First-principles data

[transition-state theory on r2SCAN+rVV10] α-cristobalite SiO2(101) with 2.4 OSiMe3 and 2.4 OH per nm², reaction O-H* + AlMe3 → O-AlMe2* + CH4 (first ligand exchange), 1.63 nm² cell (remark: this method missed its lab check on barriers): common logarithm of the rate coefficient in s⁻¹ for reaction from the adsorbed state at T = 400 °C = 8.4